Computed values

At the r2SCAN meta-GGA level, a (001)-oriented surface of monoclinic ordered OsTe1.5Se0.5 [P2_1] shows a surface energy of 0.98 J/m². According to r2SCAN meta-GGA, a (027)-oriented surface of orthorhombic Sc7O6N2 [Cmcm] has a surface energy of 1.53 J/m². At the r2SCAN meta-GGA level, the (001) surface of Ti4WC5 [I4/m] shows a surface energy of 1.60 J/m². According to r²SCAN+rVV10, a (0001)-oriented surface of rhombohedral Mg3Cd(O2)F6 [R-3] has a surface energy of 1.01 J/m². At the r2SCAN meta-GGA level, a (110)-oriented surface of cubic BaGeAs2O6 [Pa-3] shows a surface energy of 0.37 J/m². At the r2SCAN meta-GGA level, a (109)-oriented surface of tetragonal Ta2NbW4Re2 [I4/mmm] shows a surface energy of 3.37 J/m². At the r2SCAN meta-GGA level, a (10-1)-oriented surface of triclinic CsBiO(SO4) [P-1] shows a surface energy of 0.18 J/m². At the r2SCAN meta-GGA level, the (100) surface of orthorhombic SrSnO3 [Pnma] shows a surface energy of 1.41 J/m². According to r2SCAN meta-GGA, a (100)-oriented surface of cubic Zr6Al2N [Fm-3m] has a surface energy of 1.61 J/m². According to r2SCAN meta-GGA, a (110)-oriented surface of cubic LiRe2Al [F-43m] has a surface energy of 2.46 J/m². At the r²SCAN+rVV10 level, a (114)-oriented surface of tetragonal CsYTe4 [I4/mcm] (remark: may be polar) shows a surface energy of 0.45 J/m². At the r2SCAN meta-GGA level, the (010) surface of Pd2Cu3Hg2 [Cmcm] shows a surface energy of 0.44 J/m². According to r2SCAN meta-GGA, a (111)-oriented surface of pyrochlore Y2Ti2O7 (remark: may be polar) has a surface energy of 1.45 J/m². At the r²SCAN+rVV10 level, a (110)-oriented surface of tetragonal Al2GeTe [I-42d] shows a surface energy of 0.79 J/m². At the r²SCAN+rVV10 level, the (21-30) surface of Nb3AsS3 [P63/m] shows a surface energy of 1.19 J/m². According to r2SCAN meta-GGA, the (211) surface of Mo2ZnSi2 [P4/mbm] has a surface energy of 1.74 J/m². At the r²SCAN+rVV10 level, a (20-21)-oriented surface of wurtzite LiBr shows a surface energy of 0.34 J/m². At the r2SCAN meta-GGA level, a (0001)-oriented surface of rhombohedral Sr4Zn3Al3Si17 [R3c] shows a surface energy of 0.83 J/m². At the r²SCAN+rVV10 level, a (0001)-oriented surface of rhombohedral Cs3C8 [R-3m] shows a surface energy of 0.12 J/m². At the r2SCAN meta-GGA level, a (0001)-oriented surface of trigonal Zn2Ti4N3 [P-3m1] shows a surface energy of 1.08 J/m². At the r²SCAN+rVV10 level, a (100)-oriented surface of orthorhombic Cu3SbS3 [Pnma] shows a surface energy of 0.49 J/m². At the r²SCAN+rVV10 level, the (102) surface of Pb2Sn7Te10 [P4/mmm] shows a surface energy of 0.36 J/m². At the r2SCAN meta-GGA level, a (112)-oriented surface of tetragonal ScZr2Al [I4/mmm] shows a surface energy of 1.55 J/m². At the r2SCAN meta-GGA level, a (013)-oriented surface of orthorhombic W4BeB4 [Amm2] shows a surface energy of 2.55 J/m².